Simulation summary

Within PBE, the Fe-Pt-Ni compound FePtNi₂ in #10 is found to have a formation energy from the elements of -0.1 eV atom⁻¹. Within PBEsol, ordered Ta₀.₅Nb₀.₅O₂ in #47 is found to have a formation energy from the elements of -2.7 eV atom⁻¹.